Calculated properties

Crystal  Symmetry  System  Method  Remark  Result
trigonal Mg3 N6 Si2 Sn1  P31m  +2% (11-20) biaxial strain  PET-OMAD-S (machine-learned potential)  -  ΔE vs. the undeformed cell 7.715 meV atom⁻¹; mean in-plane normal stress in the tension-positive convention 5.180 GPa
rhombohedral ordered Sc0.5In0.5N  R-3m  +1% (0001) biaxial strain  PET-OMAD-S+D3(BJ) (machine-learned potential)  -  ΔE vs. the undeformed cell 3.108 meV atom⁻¹; mean in-plane normal stress in the tension-positive convention 4.212 GPa
monoclinic Pb6 S1 Se3 Te2  Pm  uniaxially strained by -1.5% along [001]  GFN1-xTB (tight binding)  -  ΔE vs. the undeformed cell 0.749 meV atom⁻¹; uniaxial stress (tension positive) -0.669 GPa
orthorhombic yttrium scandium aluminum nitride YSc6AlN8  Pmm2  shear strain of +1.5% between the [001] and [100] directions  DFT (PBE)  -  ΔE vs. the undeformed cell 0.936 meV atom⁻¹; shearing stress 1.723 GPa
monoclinic Cd5 Hg1 S3 Se3  Cm  (001)-plane biaxial strain: +3%, cell clamped out of plane  DFT (PBEsol)  doubtful  ΔE vs. the undeformed cell 15.87 meV atom⁻¹
orthorhombic C2 N2 Nb1 W3  Pmm2  -1% (001) biaxial strain  DFT (r2SCAN)  doubtful  ΔE vs. the undeformed cell 6.034 meV atom⁻¹
monoclinic strontium copper cobalt nitride Sr4CuCoN4  C2/m  -0.5% (001) biaxial strain  RPBE  -  ΔE vs. the undeformed cell 0.379 meV atom⁻¹; mean in-plane normal stress in the tension-positive convention -0.643 GPa
triclinic K2 Li8 Nb1 O10 Ta1  P1  +0.8% (010) biaxial strain  SevenNet-0 (machine-learned potential)  -  ΔE vs. the undeformed cell 0.706 meV atom⁻¹; mean in-plane normal stress in the tension-positive convention 1.225 GPa